rhombohedral Na2TaNbO6 (space group R-3), (11-20) surface plane, 8.3 Å thin film; MACE-MPA-0 (machine-learned potential); surface formation energy: 1.02 J/m²
In3GaTe2Se2 (space group C2), (100) surface, 4.1 Å film; LDA (remark: doubtful: it includes the strain energy of another functional's geometry); surface formation energy: 0.27 J/m²
monoclinic Cu2GeSe3 (space group Cc), (010) surface plane, 5.9 Å thin film; SevenNet-0 (machine-learned potential); surface formation energy: 0.25 J/m²
tetragonal Si2CGe (space group P-4m2), (100) surface plane, 12.2 Å thin film; PBE (remark: doubtful: it includes the strain energy of another functional's geometry); surface formation energy: 0.40 J/m²
HfZrO4 (space group P21), (001) surface, 15.8 Å film; PBE; surface formation energy: 2.02 J/m²
TaNb2C3 (space group I4/mmm), (001) surface, 6.7 Å film; r2SCAN (remark: doubtful: it includes the strain energy of another functional's geometry); surface formation energy: 1.57 J/m²
tetragonal Pb4SnS5 (space group I4/mmm), (100) surface plane, 8.5 Å thin film; LDA (remark: doubtful: it includes the strain energy of another functional's geometry); surface formation energy: 0.46 J/m²
body-centered tetragonal Sn (space group I4/mmm), (110) surface plane, 15.1 Å thin film; PBEsol (remark: doubtful: it includes the strain energy of another functional's geometry); surface formation energy: 0.46 J/m²; vs lab value: Sn (I41/amd): mean surface energy = 0.685 J/m² (in Sn vapour, wire stretching)
HfZr3O8 (space group Immm), (010) surface, 10.4 Å film; r2SCAN; surface formation energy: 1.26 J/m²
rhombohedral InGa2Al2As5 (space group R3m), (11-20) surface plane, 8.2 Å thin film; PET-MAD-S 1.6+D3(BJ) (machine-learned potential); surface formation energy: 0.82 J/m²
orthorhombic AgTaS3 (space group Pnma), (001) surface plane, 6.1 Å thin film; PET-OMat-S+D3(BJ) (machine-learned potential); surface formation energy: 0.31 J/m²
monoclinic Cu3Al2 (space group C2/m), (001) surface plane, 8.6 Å thin film; PBE; surface formation energy: 1.37 J/m²
CaMn2Pb2 (space group I4/mmm), (100) surface, 4.5 Å film; PBE (remark: not the ground state); surface formation energy: 0.61 J/m²
KF (space group Fm-3m), (001) surface, 10.6 Å film; PET-MAD-S 1.6+D3(BJ) (machine-learned potential); surface formation energy: 0.34 J/m²
rock-salt InSe (space group Fm-3m), (110) surface plane, 10.5 Å thin film; PW91 (remark: doubtful: it includes the strain energy of another functional's geometry); surface formation energy: 0.22 J/m²
rock-salt AgCl (space group Fm-3m), (001) surface plane, 14.0 Å thin film; PET-MAD-S 1.6+D3(BJ) (machine-learned potential); surface formation energy: 0.36 J/m²
Ta2NbC3 (space group Immm), (001) surface, 9.5 Å film; PET-MAD-S 1.6 (machine-learned potential); surface formation energy: 3.60 J/m²
orthorhombic HfPdSi (space group Pnma), (010) surface plane, 5.8 Å thin film; PET-OMAD-S (machine-learned potential); surface formation energy: 2.33 J/m²
corundum-type In2O3 (space group R-3c), (0001) surface plane, 4.8 Å thin film; PBEsol+D3(BJ); surface formation energy: 1.64 J/m²
stishovite (SiO2) (space group P42/mnm), (100) surface, 6.3 Å film; RPBE; surface formation energy: 0.90 J/m²; vs lab value: SiO2 (amorphous): mean surface energy = 0.27 J/m² (surface enthalpy)
K2MgH2F2 (space group I4/mmm), (001) surface, 13.3 Å film; PBE+D3(BJ); surface formation energy: 0.28 J/m²
rhombohedral Y2ScAlN4 (space group R-3m), (11-20) surface plane, 4.9 Å thin film; SevenNet-0 (machine-learned potential); surface formation energy: 2.11 J/m²
cubic Ta (space group Im-3m), (110) surface plane, 11.6 Å thin film; RPBE (remark: doubtful: it includes the strain energy of another functional's geometry); surface formation energy: 2.30 J/m²; vs lab value: Ta (bcc, Im-3m): mean surface energy = 2.8 J/m²
monoclinic GaAl3N4 (space group Cm), (010) surface plane, 7.8 Å thin film; PBEsol; surface formation energy: 2.27 J/m²
tetragonal GaAl4As5 (space group I-4), (100) surface plane, 9.0 Å thin film; PBE (remark: doubtful: it includes the strain energy of another functional's geometry); surface formation energy: 1.15 J/m²
CdBiS2Cl (space group Pnma), (001) surface, 6.3 Å film; PBEsol; surface formation energy: 0.50 J/m²
zinc-blende GaAs (space group F-43m), (110) surface plane, 22.0 Å thin film; PBE+D3(BJ) (remark: doubtful: it includes the strain energy of another functional's geometry); surface formation energy: 0.83 J/m²; vs lab value: surface energy = 0.76 J/m² (single crystal, (110) face, double cantilever beam)
ZrTiN2 (space group R-3m), (11-20) surface, 9.4 Å film; PET-OMAD-S (machine-learned potential); surface formation energy: 2.81 J/m²
orthorhombic Sr2Pt2Cd (space group Immm), (100) surface plane, 6.8 Å thin film; PBE (remark: doubtful: it includes the strain energy of another functional's geometry); surface formation energy: 0.74 J/m²
rhombohedral InBP2 (space group R3m), (11-20) surface plane, 3.6 Å thin film; PET-MAD-S 1.6 (machine-learned potential); surface formation energy: 0.24 J/m²
orthorhombic PdNiSn2 (space group Pmn21), (100) surface plane, 7.7 Å thin film; PET-OMat-S (machine-learned potential); surface formation energy: 0.99 J/m²
β-PbF2, (111) surface plane, 10.4 Å thin film; LDA (remark: doubtful: it includes the strain energy of another functional's geometry); surface formation energy: 0.35 J/m²